1. Al1 C2 Nb4 [#63]: r2SCAN meta-GGA reflectance (450 nm) 48 %, reflectance (550 nm) 51 %, reflectance (633 nm) 53 %, reflectance (650 nm) 53 %
2. Ba1 Cu1 P2 [#63]: r2SCAN meta-GGA reflectance (450 nm) 33 %, reflectance (550 nm) 36 %, reflectance (633 nm) 44 %, reflectance (650 nm) 46 %